Calculated properties

| compound | case | functional | remark | result |
|---|---|---|---|---|
| the gas-phase protolysis Mo(CH2CHCH2)Cp(CO)2 + HBr → MoCpBr(CO)2 + CH3CHCH2 | - | PW6B95-D3(BJ)//ωB97X-D3(BJ) | the same calculation in ωB97M-V missed its lab check on activation energies | enthalpy barrier at 298 K with respect to the free reactants on the singlet potential energy surface 55.9 kJ mol⁻¹ |
| gas-phase reaction MoHCl3 + H2 → MoH2Cl2 + HCl | - | PW6B95-D3(BJ)//ωB97X-D3(BJ) | the same calculation in ωB97M-V missed its lab check on activation energies; the saddle lies below the separated products | H(TS) − H(separated reactants) at 298 K on the triplet (S = 1) surface 129.2 kJ mol⁻¹ |
| the gas-phase protolysis MoOCl2F2 + HF → MoOClF3 + HCl | - | PW6B95-D3(BJ)//ωB97X-D3(BJ) | the same calculation in ωB97M-V missed its lab check on activation energies | enthalpy barrier at 298 K with respect to the free reactants on the singlet potential energy surface 27.5 kJ mol⁻¹ |
| gas-phase reaction RhCl3 + PH3 → Rh(PH2)Cl2 + HCl | - | CCSD(T)//ωB97X-D3(BJ) | the same calculation in ωB97M-V missed its lab check on activation energies; the saddle lies below the separated products; a ground state's spin is unsure; its basis overbinds saddles with such heavy atoms, so the barrier is probably too low | enthalpy barrier at 298 K with respect to the free reactants on the singlet potential energy surface -86.4 kJ mol⁻¹ |
| gas-phase ligand exchange Cu(P(CH3)3)(acac) + AlCl3 → Cu(P(CH3)3)Cl + Al(acac)Cl2 | acac: acetylacetonate | ωB97M-V//ωB97X-D3(BJ) | not checked against measurements; a lower saddle may exist | enthalpy barrier at 298 K with respect to the free reactants on the singlet potential energy surface -170.4 kJ mol⁻¹ |
| gas-phase abstraction Rh(EtCp)(chd) + Br → Rh(cyclo[CH2CHCHCHCHCH])(EtCp) + HBr | chd: 1,3-cyclohexadiene | ωB97M-V//ωB97X-D3(BJ) | this method missed its lab check on activation energies | enthalpic barrier at 298 K from infinitely separated reactants along the doublet reaction path -10.7 kJ mol⁻¹ |
| gas-phase reaction SiBr3Cl + HCl → SiBr2Cl2 + HBr | - | CCSD(T)//ωB97X-D3(BJ) | the same calculation in ωB97M-V missed its lab check on activation energies; its basis overbinds saddles with such heavy atoms, so the barrier is probably too low | enthalpy barrier at 298 K with respect to the free reactants on the singlet potential energy surface 171.1 kJ mol⁻¹ |
| gas-phase oxidative addition Ru(Me-amd)2(CO) + Si2H6 → Ru(Me-amd)2(SiH3)2(CO) | Me-amd: N,N'-dimethylacetamidinate | r2SCAN-D4//ωB97X-D3(BJ) | the same calculation in ωB97M-V missed its lab check on activation energies | enthalpy barrier at 298 K with respect to the free reactants on the singlet potential energy surface -15.6 kJ mol⁻¹ |
| gas-phase abstraction Pt(CH3)2(cod) + O → Pt(cyclo[CH2CH2CHCHCH2CHCHCH])(CH3)2 + OH | cod: 1,5-cyclooctadiene | PBE0-D3(BJ)//ωB97X-D3(BJ) | the same calculation in ωB97M-V missed its lab check on activation energies | H(TS) − H(separated reactants) at 298 K on the triplet (S = 1) surface -41.9 kJ mol⁻¹ |
| the gas-phase abstraction MoH2(EtCp)2 + CH3 → MoH(EtCp)2 + CH4 | - | PW6B95-D3(BJ)//ωB97X-D3(BJ) | the same calculation in ωB97M-V missed its lab check on activation energies | enthalpic barrier at 298 K from infinitely separated reactants along the doublet reaction path -1.6 kJ mol⁻¹ |
| gas-phase reaction MoH2Cp2 + C6H5OH → MoH2(OC6H5)Cp + CpH | second reactant: a molecular model of a phenolic hydroxyl; surface modeled: an oxidised carbon mask, or a resist | PBE0-D3(BJ)//ωB97X-D3(BJ) | not checked against measurements; the saddle lies below the separated products; part of the path wasn't followed, so the barrier may be higher | enthalpy barrier at 298 K with respect to the free reactants on the singlet potential energy surface 152.1 kJ mol⁻¹ |
| vapor-phase conversion of Mo(CH2CHCH2)4 and Al(CH3)3 into Mo(CH2CHCH2)3(CH3) and Al(CH2CHCH2)(CH3)2 by exchange of ligands | - | ωB97M-V//ωB97X-D3(BJ) | not checked against measurements; part of the path wasn't followed, so the barrier may be higher | enthalpy barrier at 298 K with respect to the free reactants on the singlet potential energy surface 85.0 kJ mol⁻¹ |
| vapor-phase conversion of SiHCl2CH3 and Al(CH3)3 into SiHCl(CH3)2 and Al(CH3)2Cl by exchange of ligands | - | CCSD(T)//ωB97X-D3(BJ) | not checked against measurements | enthalpy barrier at 298 K with respect to the free reactants on the singlet potential energy surface 74.9 kJ mol⁻¹ |
| the gas-phase protolysis Hf(CH3O)2(OH)2 + H2O → Hf(CH3O)(OH)3 + CH3OH | - | r2SCAN-D4//ωB97X-D3(BJ) | the same calculation in ωB97M-V missed its lab check on activation energies; the saddle lies below the separated products | enthalpy barrier at 298 K with respect to the free reactants on the singlet potential energy surface -27.4 kJ mol⁻¹ |
| the gas-phase protolysis Rh(NH2)F5 + NH3 → Rh(NH2)2F4 + HF | - | PW6B95-D3(BJ)//ωB97X-D3(BJ) | the same calculation in ωB97M-V missed its lab check on activation energies; spin-contaminated | enthalpic barrier on the quartet potential energy surface at 298 K with respect to infinitely separated reactants -18.4 kJ mol⁻¹ |
| bimolecular gas-phase abstraction step SiCl3 + GaF3 → SiCl3F + GaF2 | - | ωB97M-V//ωB97X-D3(BJ) | this method missed its lab check on activation energies | enthalpic barrier at 298 K from infinitely separated reactants along the doublet reaction path -26.2 kJ mol⁻¹ |